hybrid DFT (HSE06) predicts that oxygen-vacancy–sulfur complex near the interface of an amorphous Al₂O₃ film on amorphous InGaZn₄O₇ (0.1 Å into the a-Al₂O₃ from interface 1) (remark: one site in one model; the defect moves or rebonds away from this site; its depth differs with its charge; this method missed its lab check) has an isotropic S-33 hyperfine coupling of the atom with the most spin (charge state +3) of 11.4 MHz. hybrid DFT (HSE06) predicts that oxygen-vacancy–sulfur complex near the interface of an amorphous HfO₂ film on amorphous InGa₃Zn₂O₈ (0.7 Å into the a-InGa₃Zn₂O₈ from interface 1) (remark: one site in one model; this method missed its lab check) has an isotropic S-33 hyperfine coupling of the atom with the most spin (charge state +1) of 17.1 MHz. hybrid DFT (HSE06) predicts that oxygen-vacancy–sulfur complex near the interface of an amorphous HfO₂ film on amorphous In₃GaZn₂O₈ (0.5 Å into the a-In₃GaZn₂O₈ from interface 1) (remark: one site in one model; this method missed its lab check) has an isotropic S-33 hyperfine coupling of the atom with the most spin (charge state +3) of 51.3 MHz. hybrid DFT (HSE06) gives oxygen-vacancy–sulfur complex near the interface of an amorphous Al₂O₃ film on amorphous InGaZnO₄ (6.4 Å into the a-InGaZnO₄ from interface 1) (remark: one site in one model; its depth differs with its charge; this method missed its lab check) an isotropic S-33 hyperfine coupling of the atom with the most spin (charge state +3) of 3.3 MHz. HSE06+D3(BJ) predicts that an S vacancy with added 2 F near the interface of amorphous SiO2 on monolayer MoS2 (distance to interface 1 = 1.5 Å, in 1L-MoS₂) (remark: one site in one model; this method missed its lab check) has an isotropic S-33 hyperfine coupling of the atom with the most spin (charge state +1) of 331.2 MHz. hybrid DFT (HSE06) gives a Si dangling bond (backed by two Ge and one O) with added S near the interface of HfO2/SiO2 on Si0.75Ge0.25(001) strained to Si (0.4 Å into the Si0.75Ge0.25 from interface 4, the lower (001) face of Si0.75Ge0.25 against SiO2) (remark: one site in one model; this method missed its lab check) an isotropic S-33 hyperfine coupling of the atom with the most spin (charge state 0) of 2.7 MHz. hybrid DFT (HSE06) predicts that oxygen-vacancy–sulfur complex near the interface of an amorphous SiO₂ film on amorphous InGaZnO₄ (1.3 Å into the a-InGaZnO₄ from interface 1) (remark: one site in one model; this method missed its lab check) has an isotropic S-33 hyperfine coupling of the atom with the most spin (charge state +3) of 32.6 MHz.